DFT results

Q: What does r2SCAN meta-GGA give for hexagonal BaGa4Mg6 [P-6m2]?
A: The 5p-projected electron count per Ba site in the occupied bands is 6.0, the EF-referenced center of mass of the occupied Ba 5p partial DOS is -14.03 eV, the 4s-projected electron count per Ga site in the occupied bands is 1.6, the EF-referenced center of mass of the occupied Ga 4s partial DOS is -6.31 eV, the 4p-projected electron count per Ga site in the occupied bands is 3.4 and the EF-referenced center of mass of the occupied Ga 4p partial DOS is -2.31 eV.

Q: What does r2SCAN+U give for triclinic GaIn2MnO6 [P1]?
A: The 3d-projected electron count per Mn site in the occupied bands is 4.9, the normalized first moment of the occupied Mn 3d projected density of states about the VBM is -3.66 eV, the 5s-projected electron count per In site in the occupied bands is 0.5, the normalized first moment of the occupied In 5s projected density of states about the VBM is -5.66 eV, the 5p-projected electron count per In site in the occupied bands is 0.7 and the normalized first moment of the occupied In 5p projected density of states about the VBM is -4.01 eV.

Task: estimate the r2SCAN+rVV10 result for orthorhombic Bi4CaIn [Cmcm].
Answer: 5s-projected electron count per In site in the occupied bands 1.6, EF-referenced center of mass of the occupied In 5s partial DOS -4.74 eV, 5p-projected electron count per In site in the occupied bands 1.9, 6s-projected electron count per Bi site in the occupied bands 1.8, EF-referenced center of mass of the occupied Bi 6s partial DOS -10.85 eV and 6p-projected electron count per Bi site in the occupied bands 3.3

Q: What does r2SCAN meta-GGA give for tetragonal Al2Au4ScTi [P4/mmm]?
A: The 3p-projected electron count per Al site in the occupied bands is 2.7 and the EF-referenced center of mass of the occupied Al 3p partial DOS is -3.88 eV.